MACE-MPA-0 (machine-learned potential) run on ZrTeS5 [Amm2, orthorhombic] finished: lowest zone-centre optic mode frequency (negative when imaginary) = -248.8 cm^-1
r²SCAN run on C15 ZrV2 [Fd-3m], +2.4% biaxial strain in the (001) plane finished: lowest zone-centre optic mode frequency (negative when imaginary) = -53.86 cm^-1